Simulation summary

| Compound | Space group | Theory | Result |
|---|---|---|---|
| VWCr<sub>4</sub> | Pmma, No. 51 | PET-OMat-S (machine-learned potential) | minimum optical phonon frequency ω<sub>min</sub> at the Γ point (imaginary modes negative) 101.2 cm^-1 |
| Au3AgIn2 | P3m1 | PET-OMat-S (machine-learned potential) | bulk modulus B<sub>0</sub> 78 GPa |